Calculated properties

| formula | space group | functional | result |
|---|---|---|---|
| Y3RhPtIn3Ge | P-6 | DFT-r2SCAN | resistivity times mean free path along worst axis 40.5 ×10⁻¹⁶ Ω m² |
| ZrPd6Zn | P4/mmm | DFT-r2SCAN | electrons per atom (filled shells, Zr 4d) 2.8; band centre from the Fermi level (filled shells, Zr 4d) -3.03 eV; electrons per atom (filled shells, Pd 4d) 9.4; band centre from the Fermi level (filled shells, Pd 4d) -2.75 eV; electrons per atom (filled shells, Zn 3d) 10; band centre from the Fermi level (filled shells, Zn 3d) -6.95 eV |